DFT results

ordered AgInS₀.₅Se₁.₅ [#5]
functional: DFT (PBEsol)
bulk modulus: 53 GPa

CaAl2O4 [P21/m], H substituting for O (site 3 of 4), 12.5% H
functional: evGW0@r2SCAN
calculated widest gap near the Fermi level: 5.288 eV

PtNiCuAl [#47], Mn_Ni, 1 in 8
functional: DFT (PBEsol)
lattice constant a: 3.542 Å
lattice constant b: 3.744 Å
lattice constant c: 3.789 Å
mean distance from the doped site to its 12 nearest neighbours: 2.647 Å
change in volume per atom: 0.884 %

La2AsSe [I41/amd], Sn substituting for As, 1 in 8
functional: r2SCAN+SOC
density of states within about 0.4 eV of the Fermi level: 0.387 states/eV per atom

NiSnSb [#166], Pb_Sb, 1 in 8
functional: optB88-vdW
remark: doubtful: it includes the strain energy of another functional's geometry
substitution energy: 0.22 eV

ordered Cd₀.₈Hg₀.₂Se₀.₂Te₀.₈ [#8]
functional: Stillinger-Weber (force field)
volume: 32.6 Å³ per atom

IrRh₃ [#47], (110) face, 4.4 Å film
functional: HSEsol+SOC
remark: doubtful: it includes the strain energy of another functional's geometry
surface energy: 2.61 J/m²

potassium indium tungstate (KInW₂O₈) [#164], neutral Hᵢ, 36-atom cell, from the pure elements
functional: MS-PBEl
remark: doubtful: it includes the strain energy of another functional's geometry
defect formation energy: 1.83 eV

LaPS [#62], Ge_P, 1 in 8
functional: DFT (PBEsol)
remark: doubtful
net spin moment of the cell: 0.250 μB
largest spin moment on one atom: 0.046 μB

Sn3Ge5Si4 [Cm]
functional: DFT (r2SCAN)
lattice constant a: 15.29 Å
lattice constant b: 4.092 Å
lattice constant c: 9.804 Å

AuAgSb [#216]
functional: r2SCAN+SOC
energy of formation: -0.02 eV per atom

ScCu5 [P6/mmm]
functional: TASK
density of states within about 0.4 eV of the Fermi level: 0.486 states/eV per atom

BaAu₅ [#191], (101̄0) face, 8.0 Å film
functional: HISS
calculated band gap: 0.00 eV
observed: bulk BaAu5 (P6/mmm): band gap = 0 eV (a metal, no gap)

CuCr₂Se₄ [#141], Bi_Cu, 1 in 4
functional: DFT (r2SCAN)
density of states within about 0.4 eV of the Fermi level: 0.259 states/eV per atom
spin polarisation near the Fermi level: 57.93 %
net spin moment of the cell: 22.08 μB
largest spin moment on one atom: 3.095 μB

GaAl2B2As5 [R3m], (11-20) surface, 7.5 Å film
functional: rMS-RPBEl
ionization potential: 5.13 eV

VPd₂Cu, (110) slab, about 8 Å thick, with Au for the outermost Cu
functional: DFT (PBEsol)
work function: 4.99 eV

BaSn₂Te₃ [#15], (100) face, 14.0 Å film
functional: DFT (r2SCAN)
electron affinity: 4.39 eV

fergusonite lanthanum niobate [#15], Zn_Nb, 1 in 4
functional: DD-RSH-CAM
calculated gap between filled and empty levels: 1.175 eV
net spin moment of the cell: 3 μB
largest spin moment on one atom: 0.915 μB

WVO₄ [#60], (010) face, 16.6 Å film
functional: WC
remark: not the ground state
density of states within about 0.2 eV of the Fermi level: 0.432 states/eV per atom
spin polarisation near the Fermi level: 43.22 %
largest spin moment on one atom: 2.404 μB

Hf2TiSe6, Sb substituting for Ti in a sheet, 1 in 4
functional: hybrid DFT (HSE06)
calculated widest gap near the Fermi level: 0.970 eV
calculated gap between filled and empty levels: 0.000 eV

RhNiAl₂ [#123], neutral Al_Ni (next to 8 Al, 1 Ni and 5 Rh), 24-atom cell, from the pure elements
functional: hybrid DFT (HSE06)
remark: doubtful: it includes the strain energy of another functional's geometry
defect formation energy: 1.70 eV

HfTiNbSi₆ [#8], neutral V_Si (next to 1 Nb, 5 Si and 4 Ti), 36-atom cell, from the pure elements
functional: hybrid DFT (HSE06)
remark: doubtful: it includes the strain energy of another functional's geometry
defect formation energy: 2.24 eV

In₈Ga₄Sb₅P₇ [#5]
functional: hybrid DFT (HSE06)
mean electron mass: 0.06 electron masses

tricopper silicide (Cu₃Si), (0001) slab, about 8 Å thick
functional: DFT (LDA)
density of states within about 0.2 eV of the Fermi level: 0.273 states/eV per atom

Sr₂AuSb [#123], neutral Au_Sr, 32-atom cell
functional: AM05
density of states within about 0.4 eV of the Fermi level: 0.327 states/eV per atom

TaMo8 [I4/mmm], (110) surface, 6.7 Å film
functional: hybrid DFT (HSE06)
work function: 4.76 eV

MgCeCu₂ [#194]
functional: N12
density of states within about 0.2 eV of the Fermi level: 2.661 states/eV per atom

Ti₂CrIr [#123]
functional: PBEsol+DMFT
calculated band gap: 0.00 eV

ordered Mg₀.₂₅Hg₀.₂₅Zn₀.₅Se₀.₅S₀.₅ [#8]
functional: DFT (r2SCAN)
volume: 23.5 Å³ per atom

Pb₃Sn₂S₃Se₂ [#107], (110) face, 11.8 Å film
functional: DFT (PBEsol)
electron affinity: 3.48 eV

Ti5CN4 [I4/mmm], neutral Ti vacancy (next to 4 C and 2 N), 50-atom cell
functional: DFT (r2SCAN)
density of states within about 0.4 eV of the Fermi level: 0.343 states/eV per atom

NaAg2AsO4 [I-42m], (100) surface, 7.4 Å film
functional: DFT (r2SCAN)
surface energy: 0.75 J/m²